First-principles data

## alpha-Al2O3, defect pair of a substitutional Zr impurity at the Al site and a substitutional Zr impurity at the Al site, charge -1, spin 1/2, about Ci symmetry, nucleus: Al with 6 O at 1.82 to 1.99 Å, 3.24 Å from the atom with the most spin, mean of 2 alike
HSE06 hybrid DFT results
quadrupole coupling eQVzz/h of ²⁷Al: -4.27 MHz
field-gradient asymmetry η: 0.45
net spin on the atom (in its Voronoi cell): 0.005 electrons
net s spin on the atom (in its PAW sphere): 0.002 electrons
net d spin on the atom (in its PAW sphere): 0.001 electrons

## Al1 N1, defect pair of a substitutional C impurity at the N site and a substitutional C impurity at the N site, charge -1, spin 1/2, about Cs symmetry, nucleus: Al with 3 N at 1.89 to 1.92 Å and 1 C at 1.92 Å, 1.92 Å from the atom with the most spin, mean of 2 alike
HSE06 hybrid DFT results
quadrupole coupling eQVzz/h of ²⁷Al: -6.24 MHz
field-gradient asymmetry η: 0.63
net spin on the atom (in its Voronoi cell): 0.023 electrons
net s spin on the atom (in its PAW sphere): 0.001 electrons
net p spin on the atom (in its PAW sphere): 0.007 electrons
net d spin on the atom (in its PAW sphere): 0.005 electrons